Calculated properties

Within r²SCAN, Au2CuSn3 (space group C2/m) (-2.4% biaxial strain in the (100) plane) is found to have a longest distance from Au to its first shell of neighbours of 2.899 Å and a strain normal to the (100) plane of 2.583 %. breithauptite (nickel monoantimonide) (relaxed from P63/mmc) was studied in r²SCAN, where its lattice constant a equals 3.926 Å, its lattice constant c equals 5.130 Å, its density equals 8.752 g/cm³, its mean distance to the nearest neighbour equals 2.585 Å and its shortest distance from Ni to another atom equals 2.565 Å. Experiment gives it a = 3.93, c = 5.12 Å (NiAs type) and a density of 8.23 g/cm³ (breithauptite, specific gravity). Within PBE, ordered Si0.5Ge0.5 (space group P-6m2, no. 187) ((0001) biaxial strain, ε = -0.8%) is found to have a volume of 21.7 Å³ per atom. Within PBE, Pb2SnTiO6 (space group P4/mmm, no. 123) is found to have an energy of formation of -1.80 eV per atom. MnHgPb (space group P-43m) was studied in PBE, where its net moment equals 1.37 μB per atom. Hf2Ti2TaN5 (space group R3m, no. 160) was studied in SevenNet-0 (machine-learned potential), where its bulk modulus equals 283 GPa. Within MACE-MPA-0 (machine-learned potential), Na2TaNbO6 (space group Fm-3m) is found to have a shear modulus (Hill average) of 99.45 GPa, a Young's modulus (Hill average) of 252.5 GPa, an elastic constant C11 of 393.9 GPa, an elastic constant C12 of 76.90 GPa, an elastic constant C44 of 72.13 GPa and a Poisson's ratio (Hill average) of 0.270. rubidium lead trifluoride (RbPbF3) (space group Pm-3m, no. 221) (at 2 gigapascals) was studied in PET-OMat-S (machine-learned potential), where its lowest optical phonon at the zone centre (negative if imaginary) equals -75.44 cm⁻¹.